First-principles data

- alpha-WC: r²SCAN net spin moment 0.0 Bohr magnetons per atom
- Mn2O3 (space group Pca2_1, no. 29): r2SCAN+U net spin moment 0.0 Bohr magnetons per atom
- H2IBrO2 (space group P-1, no. 2): r2SCAN+D4 net spin moment 0.0 Bohr magnetons per atom
- Al2LaGe2 (space group I4/mmm, no. 139): r²SCAN net spin moment 0.0 Bohr magnetons per atom
- monoclinic TiO (space group C2/m, no. 12): r2SCAN+U net spin moment 0.0 Bohr magnetons per atom
- RuTh2Te (space group P6_3/mmc, no. 194): PBE net spin moment 0.0 Bohr magnetons per atom
- Y2NiRuO6 (space group P21/c): r²SCAN net spin moment 0.0 Bohr magnetons per atom
- CaNiC2N2 (space group Cm, no. 8): r2SCAN+rVV10 net spin moment 0.0 Bohr magnetons per atom
- Cd3Tl2Se4 (space group P4_2/mcm, no. 132): r2SCAN+rVV10 net spin moment 0.0 Bohr magnetons per atom
- CdMg2As2 (space group Cm, no. 8): r2SCAN+rVV10 net spin moment 0.0 Bohr magnetons per atom
- K2AgCrTe2 (space group Pccm): r²SCAN net spin moment 0.0 Bohr magnetons per atom
- W2CsO6 (space group Fd-3m, no. 227): r²SCAN net spin moment 0.1 Bohr magnetons per atom
- BiCaNa (space group Pnma, no. 62): r²SCAN net spin moment 0.0 Bohr magnetons per atom
- MnV2Si6 (space group C222, no. 21): r²SCAN net spin moment 0.1 Bohr magnetons per atom
- Zn3Cs2N2S (space group P2_1/m, no. 11): r²SCAN net spin moment 0.0 Bohr magnetons per atom
- AgCaAs (space group P-62m, no. 189): PBE net spin moment 0.0 Bohr magnetons per atom
- Mn4BaGeSe3 (space group Amm2, no. 38): r²SCAN net spin moment 2.2 Bohr magnetons per atom
- HBr phase III: optB86b-vdW net spin moment 0.0 Bohr magnetons per atom
- ZrTa2ReOs2 (space group Pmma): r²SCAN net spin moment 0.0 Bohr magnetons per atom
- HfTi2B4 (space group Immm): r²SCAN net spin moment 0.0 Bohr magnetons per atom
- YAgCs2F6 (space group Fm-3m, no. 225): HSE06 net spin moment 0.0 Bohr magnetons per atom
- IrNaAsO6 (space group P312, no. 149): r²SCAN net spin moment 0.0 Bohr magnetons per atom
- Be2As2O7 (space group Cm, no. 8): r2SCAN+rVV10 net spin moment 0.0 Bohr magnetons per atom
- CuTi2H2 (space group I4/mmm, no. 139): rev-vdW-DF2 net spin moment 0.0 Bohr magnetons per atom